First-principles data

## S8TaV2W [P3m1], neutral vacant S site (site 4 of 8), supercell size: 36 atoms
PBEsol+DMFT results
largest screened d-shell local moment in the paramagnetic phase: 0.516 μ_B
maximum instantaneous local moment of a d shell: 1.820 μ_B

## Ir2Si [Pnma], substitutional Sn on the Si site, site fraction 1/8
HSE06 results
substitution energy E_sub: 2.37 eV

## AlN3Sc2 [C2/m]
HSE06 results
ΔEf: -1.75 eV/atom

## RuNiGeSi [P21], (001) surface, 4.6 Å film
PBEsol results
work function: 4.57 eV

## AlInTe4Zn [I-4], substitutional Hf on the In site, site fraction 1/5
r2SCAN results
calculated widest band gap in the vicinity of the Fermi level: 1.417 eV
calculated electronic gap between occupied and empty levels: 0.210 eV

## C3GeSi7Sn [Cm]
PET-OMat-S (machine-learned potential) results
isotropic shear modulus μ (Hill approximation): 57.64 GPa
isotropic Young's modulus in the Voigt–Reuss–Hill (VRH) scheme: 146.6 GPa
highest zone-center phonon frequency of the computed cell: 717.9 cm-1
E_mix (ref. SnGe4Si7 and SnC4Si7, both Cm): 10.12 meV atom⁻¹
ν_VRH: 0.271
speed of sound (longitudinal, polycrystalline): 6.970 km/s

## S5Sc6Se(010) [C2/m], thickness t = 16.5 Å
SG4 results
work function: 2.78 eV

## AsCr3Hf3P2 [P-62m]
MGGAC results
electronic DOS in a window of about ±0.4 eV centered on the Fermi energy: 0.745 states/eV per atom

## Co3Mn2Ni3Pt4 [P2/m], substitutional Ga on the Pt site (site 3 of 3), site fraction 1/16
r2SCAN results
electronic DOS in a window of about ±0.4 eV centered on the Fermi energy: 0.818 states/eV per atom
DOS spin polarization near EF: -48.99 %
total spin magnetic moment of the cell: 65.97 μ_B
largest on-site spin moment: 3.695 μ_B

## Gd2Ge2O7 [C2/m], substitutional S on the O site (site 3 of 3), site fraction 1/21
PBEsol results
total spin magnetic moment of the cell: 42 μ_B
largest on-site spin moment: 6.862 μ_B

## HgSSe2Zn2 [P3m1], neutral Hg-on-Zn antisite defect (next to 3 S and 1 Se), pure-element reservoirs, 24-atom supercell
LDA results
formation enthalpy: 1.00 eV

## BIr(100) [P4/nmm], thickness t = 17.1 Å
HISS results
remark: doubtful: it includes the strain energy of another functional's geometry
γ_surf: 2.69 J m-2

## CuIrTi4, (110) film, ≈8 Å thick, Cu → Ag substitution at the outermost Cu sites
r2SCAN results
calculated electronic band gap: 0.00 eV

## Se3TeTiZr [Pm]
r2SCAN+D3(BJ) results
unit-cell parameter a: 6.442 Å
lattice constant b: 3.716 Å
unit-cell edge length c: 12.54 Å

## AgO5Se2 [P-1]
sX-LDA results
remark: doubtful: the cells may be in different spin or electronic states, so their differences needn't come from the stated change
calculated widest band gap in the vicinity of the Fermi level: 2.389 eV
calculated electronic gap between occupied and empty levels: 0.000 eV

## Al4Ni5Sc(110) [P4/mmm], thickness t = 6.1 Å
PBEsol results
work function: 4.42 eV

## F6GeTe2Zn3 [C2], neutral vacant F site (site 3 of 3), supercell size: 36 atoms
HSEsol results
calculated widest band gap in the vicinity of the Fermi level: 1.656 eV
calculated electronic gap between occupied and empty levels: 1.656 eV
total spin magnetic moment of the cell: 1 μ_B
largest on-site spin moment: 0.179 μ_B

## AsFe2Ni10P [I4/mmm]
mBEEF results
calculated electronic band gap: 0.00 eV

## Cl4Cs2O2Pu(001) [C2/m], thickness t = 17.7 Å
LDA+U results
total magnetic moment per atom: 0.22 μB/atom

## InO3V [R3c]
PBEsol results
electronic DOS in a window of about ±0.4 eV centered on the Fermi energy: 0.515 states/eV per atom
DOS spin polarization near EF: 95.57 %
largest on-site spin moment: 1.792 μ_B
E_mix (ref. In2O3 and V2O3, both R-3c): 98.83 meV atom⁻¹

## As5Sb3Sc10Se2 [Pm]
PET-OMAD-S (machine-learned potential) results
atomic volume: 21.2 Å³ per atom

## IrNiO4(001) [P2/c], thickness t = 5.0 Å
HSE06 results
IP: 6.80 eV

## C49 Si2Ti [Cmcm], substitutional Mo on the Ti site, 25% Mo substitution
r2SCAN+D3(BJ) results
electronic DOS in a window of about ±0.4 eV centered on the Fermi energy: 0.370 states/eV per atom

## S3SeW2 [Pc], sheet, 1 layer thick
HSE06+D3 results
calculated electronic band gap: 2.38 eV

## Ir2CuZn5 [I4/mmm], Cd substituting for Zn (next to 2 Cu, 4 Ir and 6 Zn), 1 in 20
vdW-DF-C09 results
electronic DOS in a window of about ±0.4 eV centered on the Fermi energy: 0.344 states/eV per atom

## CdHgZn5Te7 [R3m], neutral Hg-on-Zn antisite (site 1 of 5), 42-atom cell, from the pure elements
r2SCAN+SOC results
remark: doubtful: it includes the strain energy of another functional's geometry
formation enthalpy: 0.65 eV

## rock-salt InP
rSCAN results
electronic DOS in a window of about ±0.4 eV centered on the Fermi energy: 0.453 states/eV per atom

## Ga3GeIrScSnY2 [Pm]
r2SCAN results
D_calc: 7.553 g/cm^3
avg. NN distance rNN: 2.724 Å
unit-cell parameter a: 6.977 Å
lattice constant b: 4.197 Å
unit-cell edge length c: 6.982 Å
conventional unit cell angle β: 118.7 degrees

## CuMnPt3 [Cmcm]
HSE12s results
remark: not the ground state
electronic DOS in a window of about ±0.2 eV centered on the Fermi energy: 0.342 states/eV per atom
DOS spin polarization near EF: -18.51 %
largest on-site spin moment: 4.460 μ_B

## CsRbSe4Y2(11-20) [P-6m2], thickness t = 8.4 Å
r2SCAN results
γ_surf: 0.52 J m-2

## PPd4Sb3Sr2 [P-4m2], substitutional Cd on the Sb site (4-fold site), site fraction 1/12
PBEsol results
electronic DOS in a window of about ±0.4 eV centered on the Fermi energy: 0.486 states/eV per atom

## CuSeO4 [C2/c], Nb substituting for Se, 1 in 6
PBEsol+DMFT results
largest screened d-shell local moment in the paramagnetic phase: 0.853 μ_B
maximum instantaneous local moment of a d shell: 0.940 μ_B